Simulation summary

methylated amorphous SiO2 as a model for SiOCH, with 2.8 Si–CH3 nm⁻² and 1.4 OH nm⁻², reaction O-H* + SiH(NMe2)3 → O-SiH(NMe2)2* + HNMe2 (SiH(NMe2)3 = tris(dimethylamino)silane), 1.45 nm² slab cell, gas phase at 10 Pa
functional: transition-state theory on optB88-vdW//r²SCAN+rVV10
remark: not checked against measurements; one patch of a glass that a learned potential made; the slab may have a lower form
log10 of the desorption rate constant of the gaseous product in s⁻¹ at 250 °C: 12.7

(2×1)-reconstructed Si0.5Ge0.5(100) with each dimer atom capped by one H, reaction Ge-H* + MoCl5 → Ge-Cl* + MoHCl4, 1.22 nm² slab cell, gas phase at 10 Pa
functional: transition-state theory on rev-vdW-DF2//r²SCAN+rVV10
remark: this method missed its lab check on sticking probabilities; one random arrangement of the alloy; with estimated vibrations
log k (base 10, k in s⁻¹) for the surface reaction from the adsorbed state at 250 °C: 6.5

clean Ru(0001) surface, reaction [C4H11O3Si]* + HfCl4 → Cl* + [C4H11O3Si]HfCl3* at a full inhibitor layer of butyltrihydroxysilane (bound by Si(nBu)(OH)3 → SiC4H11O3* + ½ H2; 5.1 per nm²), less one molecule per cell,, supercell area of 1.57 nm²
functional: rev-vdW-DF2//r²SCAN+rVV10
remark: not checked against measurements; the reference layer relaxed to a lower form
reaction energy from the separated reactants to the adsorbed products: -0.82 eV

TiN(100) (clean surface), reaction MoO2Cl2 → MoO2Cl* + Cl* at a full inhibitor layer of 1,2-ethanedithiol (bound by ethanedithiol → C2H5S2* + ½ H2; 3.4 per nm²), 1.78 nm² slab cell, gas phase at 10 Pa
functional: transition-state theory on r²SCAN+rVV10
remark: not checked against measurements; from a constrained structure, not a true saddle; the inhibitors move aside, over an unknown barrier; the product can fall back, so it assumes a further step that takes 1 s; the reference layer relaxed to a lower form; with estimated vibrations
log10 of the net turnover frequency in s⁻¹ at 250 °C, neglecting competing reactions: -6.2
log10 of the net turnover frequency in s⁻¹ at 400 °C, neglecting competing reactions: -4.6
log10 of the net turnover frequency in s⁻¹ at 550 °C, neglecting competing reactions: -5.1

bare Cu(111), reaction C5H9O2* → C5H9O* + O* at a full inhibitor layer of pivalic acid (bound by tBuCOOH → C5H9O2* + ½ H2; 3.4 per nm²), 1.48 nm² cell
functional: r²SCAN+rVV10
Bader charge of the reacting Cu atom at the transition state: 0.27 e
Bader charge of the reacting C atom at the transition state: 0.89 e
Bader charge of the reacting O atom at the transition state: -0.98 e

amorphous HfO2 with 6.7 OH per nm², tetrakis(dimethylamido)hafnium adsorbed on a full inhibitor layer of (3-aminopropyl)triethoxysilane (bound by APTES + H* → SiC7H18NO2* + C2H6O; 1.7 per nm²), less one molecule per cell,, 1.19 nm² cell
functional: transition-state theory on ωB97M-V//r²SCAN+rVV10
remark: not checked against measurements; one patch of a glass that a learned potential made; the reference layer relaxed to a lower form; with estimated vibrations
Ea(molecular desorption, 250 °C) in the Arrhenius rate law: 1.55 eV
log10 of the rate constant for non-dissociative desorption in s⁻¹ at 150 °C: 3.8
log10 of the rate constant for non-dissociative desorption in s⁻¹ at 250 °C: 7.4
log10 of the rate constant for non-dissociative desorption in s⁻¹ at 350 °C: 9.7

clean W(110) surface, reaction C4H9S* → C4H9* + S* at a full inhibitor layer of butanethiol (bound by BuSH → C4H9S* + ½ H2; 6.1 per nm²), supercell area of 1.48 nm²
functional: r²SCAN+rVV10
remark: this method missed its lab check on layers' densities and losses; the products may lie far above their lowest places
E_rxn, adsorbed final state: -0.39 eV

H-terminated Ge(100)-(2×1), one H per surface dimer atom, reaction Ge-H* + aniline → Ge-NHPh* + H2, supercell area of 1.28 nm²
functional: rev-vdW-DF2//r²SCAN+rVV10
remark: r2SCAN+rVV10 missed its lab check on barriers; a lower path may exist
ΔE‡ (from the adsorbed state): 1.93 eV
apparent barrier (transition state vs. separated reactants): 1.57 eV

native oxide of tungsten, modeled as amorphous WO3 with 4.1 OH per nm², H2O adsorbed on a full inhibitor layer of trimethoxy(propyl)silane (bound by Si(nPr)(OMe)3 + H* → SiC5H13O2* + CH4O; 2.0 per nm²), supercell area of 1.46 nm²
functional: transition-state theory on optB88-vdW//r²SCAN+rVV10
remark: r2SCAN+rVV10 missed its lab check on layers' densities and losses; one patch of a glass that a learned potential made
Ea(molecular desorption, 250 °C) in the Arrhenius rate law: 0.23 eV
log10 of the rate constant for non-dissociative desorption in s⁻¹ at 150 °C: 12.0
log10 of the rate constant for non-dissociative desorption in s⁻¹ at 250 °C: 12.6
log10 of the rate constant for non-dissociative desorption in s⁻¹ at 350 °C: 12.9
log10 of the rate constant for non-dissociative desorption in s⁻¹ at 450 °C: 13.2

(0001) surface of β-Si3N4 bearing 6.0 chlorine atoms and 6.0 NH groups per square nanometer, reaction N-H* + RuCp2 → N-Ru(C5H5)* + CpH (RuCp2 = bis(cyclopentadienyl)ruthenium), 1.50 nm² slab cell, gas phase at 10 Pa
functional: transition-state theory on ωB97M-V//r²SCAN+rVV10
remark: r2SCAN+rVV10 missed its lab check on sticking probabilities; a higher saddle may lie on the way
log10 of the net turnover frequency in s⁻¹ at 150 °C, neglecting competing reactions: -55.3
log10 of the net turnover frequency in s⁻¹ at 250 °C, neglecting competing reactions: -44.6
log10 of the net turnover frequency in s⁻¹ at 350 °C, neglecting competing reactions: -37.4
log10 of the net turnover frequency in s⁻¹ at 450 °C, neglecting competing reactions: -32.1

hydroxylated monoclinic ZrO2(-111), with 4.5 bridging OH per nm², carrying the product of O-H* + Mo(MeCp)(CO)2(NO) → O-Mo(CO)2(NO)* + MeCpH, reaction Mo(CO)2(NO)* + H2 → MoH(CO)2(NO)* + H* (with that H on an atom that held the fragment), 1.33 nm² slab cell, gas phase at 10 Pa
functional: transition-state theory on ωB97M-V//r²SCAN+rVV10
remark: not checked against measurements; the product can fall back, so it assumes a further step that takes 1 s; the reference surface relaxed to a lower form
log10 of the net turnover frequency in s⁻¹ at 150 °C, neglecting competing reactions: -2.2
log10 of the net turnover frequency in s⁻¹ at 250 °C, neglecting competing reactions: -1.4
log10 of the net turnover frequency in s⁻¹ at 350 °C, neglecting competing reactions: -1.9
log10 of the net turnover frequency in s⁻¹ at 450 °C, neglecting competing reactions: -3.0

amorphous Al2O3 with 7.2 OH per nm², MoO2Cl2 adsorbed on a full inhibitor layer of pinacolborane (bound by HBpin + H* → BC6H12O2* + H2; 2.7 per nm²), less one molecule per cell,, 1.11 nm² cell
functional: transition-state theory on rev-vdW-DF2//r²SCAN+rVV10
remark: not checked against measurements; one patch of a glass that a learned potential made; the slab has a lower form; with estimated vibrations
Ea(molecular desorption, 400 °C) in the Arrhenius rate law: 1.14 eV
log10 of the rate constant for non-dissociative desorption in s⁻¹ at 250 °C: 7.4
log10 of the rate constant for non-dissociative desorption in s⁻¹ at 400 °C: 9.9
log10 of the rate constant for non-dissociative desorption in s⁻¹ at 550 °C: 11.4

uncovered cubic TaN(100) in a distorted form, reaction Ru(chd)(CO)3 → C9H7O3Ru* + H* (by C-H scission, on the surface's metal atoms; Ru(chd)(CO)3 = tricarbonyl(1,3-cyclohexadiene)ruthenium), supercell area of 1.54 nm²
functional: rev-vdW-DF2//r²SCAN+rVV10
remark: not checked against measurements; a structure isn't fully relaxed; its electronic state is in doubt; other bonds change too; the ideal slab's distortion is peculiar to this cell
reaction energy from the separated reactants to the adsorbed products: -2.44 eV

H/4H-SiC(0001) (one H on every first-layer Si), (cyclopentadienyl)tris(dimethylamido)hafnium adsorbed, supercell area of 0.98 nm²
functional: HSE06-D3(BJ)//r²SCAN+rVV10
remark: not checked against measurements; on the hexagonally stacked one of this polytype's two terraces
molecular ΔE_ads (negative for binding): -0.80 eV

disordered RuO2/Ru(0001) with 3.8 OH nm⁻², a stand-in for ruthenium's native oxide, reaction [C4H9S]* + HfCl4 → Cl* + [C4H9S]HfCl3 at a full inhibitor layer of butanethiol (bound by BuSH + OH* → C4H9S* + H2O; 3.8 per nm²), less one molecule per cell,, 1.57 nm² slab cell, gas phase at 10 Pa
functional: transition-state theory on optB88-vdW//r²SCAN+rVV10
remark: not checked against measurements; from a constrained structure, not a true saddle; its electronic state is in doubt; one patch of a glass that a learned potential made; the reference layer relaxed to a lower form; the separated products may be too high; with estimated vibrations
log10 of the net turnover frequency in s⁻¹ at 150 °C, neglecting competing reactions: -16.4
log10 of the net turnover frequency in s⁻¹ at 250 °C, neglecting competing reactions: -9.7
log10 of the net turnover frequency in s⁻¹ at 350 °C, neglecting competing reactions: -6.9

OH-covered wurtzite CoO(0001) (5.7 bridging OH/nm²) as a model for the native oxide on Co, reaction [C4H9S]* + Ru(tmm)(CO)3 → [C4H9S]Ru(tmm)(CO)2* + CO (Ru(tmm)(CO)3 = tricarbonyl(trimethylenemethane)ruthenium) at a full inhibitor layer of butanethiol (bound by BuSH + OH* → C4H9S* + H2O; 5.7 per nm²), less one molecule per cell,, supercell area of 1.40 nm²
functional: rev-vdW-DF2//r²SCAN+rVV10
remark: not checked against measurements; from a constrained structure, not a true saddle; this method nearly closes the oxide's gap
apparent barrier (transition state vs. separated reactants): 4.09 eV
ΔE‡ (from the adsorbed state): 4.50 eV